Calculated properties

Experimentally, CdSe (wurtzite, P63mc) has an electron affinity of 4.95 eV (300 K). Calculations on the (10-10) wurtzite CdSe surface (film thickness 11.2 Å) with DFT (r2SCAN) yield an electron affinity of 4.40 eV.
With HISS, we obtain for the (001) orthorhombic Fe-Al compound Fe5Al6 surface (space group Immm, #71) (film thickness 5.9 Å) a theoretical energy band gap of 0.00 eV.
With DFT (LDA), we obtain for the (110) tetragonal Rh-Co compound RhCo surface (space group P4/mmm, #123) (film thickness 9.2 Å) (remark: doubtful: it includes the strain energy of another functional's geometry) an E_surf of 2.96 J m-2.
With DFT-PBEsol, we obtain for the (110) tetragonal Mo-Co-Al compound MoCo2Al surface (space group P4/mmm, #123) (film thickness 7.6 Å) a work function of 4.74 eV.